Computed values

With r2SCAN+rVV10, we obtain for LaInSe2 in R-3m a ΔHf of -1.5 eV/atom.
With DFT (r2SCAN), we obtain for K4NaPu3O12 in Im-3m, #229 a ΔHf of -2.5 eV/atom.